Compound, System, Theory, Remark, Shortest bond from adsorbate Al to surface F [Å], Largest Δr(Al–C) upon adsorption [Å]
AlMe3 adsorbed on α-quartz SiO2(0001) with 9.7 F per nm², "molecular adsorption, coverage 0.70 nm⁻²", r2SCAN+rVV10, "at best metastable, as a reacted form is lower in r2SCAN+rVV10", 2.19, 0.011